Computed values

crystal	case	theory	remark	adsorption energy relative to the isolated gas-phase atom (positive = exothermic) [eV]
a single Al adatom on bare monoclinic HfO2(-111)	unreacted with the surface	r2SCAN+rVV10	this method missed its lab check; rests on an intact structure that is metastable against reacting with the surface	2.42
a single Cu adatom on bare ZrN(100)	unreacted with the surface	DFT-PBEsol	the same calculation in r2SCAN+rVV10 missed its lab check	2.35
a single Cu adatom on bare Ge(100), with buckled dimers (p(2×2))	unreacted with the surface	r2SCAN+rVV10	this method missed its lab check; an atom lies within the surface	3.04
single Ta adatom on α-cristobalite SiO2(101) with 4.9 F per nm²	unreacted with the surface	DFT-PBEsol	the same calculation in r2SCAN+rVV10 missed its lab check; rests on an intact structure that is metastable against reacting with the surface	0.10
a single Rh adatom on bare cubic TaN(100), distorted	unreacted with the surface	r2SCAN+rVV10	this method missed its lab check; the slab's magnetism may be an artefact; a soft, vacancy-free slab, unlike the real crystal	4.48
Co_1 on monolayer MoSe2	unreacted with the surface	DFT-PBEsol	the same calculation in r2SCAN+rVV10 missed its lab check	2.94
single Al adatom on hydroxylated α-Al2O3(0001), with 15.3 bridging OH per nm²	unreacted with the surface	DFT-PBEsol	the same calculation in r2SCAN+rVV10 missed its lab check	1.31
one Ti adatom on H/Si(100)-(2×1) with H–Si–Si–H dimers	including any reaction with the surface	DFT-PBEsol	the same calculation in r2SCAN+rVV10 missed its lab check; an atom lies within the surface; it reacts with the surface, and a lower structure may well be missing	4.09
a single Ru adatom on β-Si3N4(10-10) with 4.5 NH2 and 4.5 NH per nm²	unreacted with the surface	DFT-PBEsol	the same calculation in r2SCAN+rVV10 missed its lab check; may include a change of the surface itself; rests on an intact structure that is metastable against reacting with the surface	2.86
Ta_1 on monolayer WSe2	unreacted with the surface	HSE06+D3(BJ)//r2SCAN+rVV10	the same calculation in r2SCAN+rVV10 missed its lab check; rests on an intact structure that is metastable against reacting with the surface	1.98
one Ir adatom on O/TiN(111) (θ_O = 1 ML, O on the sites of the next N layer)	unreacted with the surface	r2SCAN+rVV10	this method missed its lab check; rests on an intact structure that is metastable against reacting with the surface; an idealized termination	1.63
single Au adatom on 4H-SiC(0001), with one H on each top Si atom	including any reaction with the surface	rev-vdW-DF2	the same calculation in r2SCAN+rVV10 missed its lab check; it reacts with the surface, and a lower structure may well be missing	1.03
Pt_1 on monolayer MoS2	unreacted with the surface	rev-vdW-DF2	the same calculation in r2SCAN+rVV10 missed its lab check; the program warned about an electronic state	3.08
Ir_1 on monolayer MoTe2	unreacted with the surface	HSE06+D3(BJ)//r2SCAN+rVV10	the same calculation in r2SCAN+rVV10 missed its lab check	3.42
Bi/Cu(111) (single adatom)	unreacted with the surface	DFT-PBEsol	the same calculation in r2SCAN+rVV10 missed its lab check	3.26
single Mo adatom on uncoated InP(110)	including any reaction with the surface	HSE06+D3(BJ)//r2SCAN+rVV10	the same calculation in r2SCAN+rVV10 missed its lab check; it reacts with the surface, and a lower structure may well be missing	3.52